{"compound": "MeNH2 adsorbed on Ru(0001), with a full layer of H in fcc hollows", "system": "0.99 intact molecules per nm²", "method": "rev-vdW-DF2", "shortest N(adsorbate)-Ru(surface) bond length [Å]": 2.42}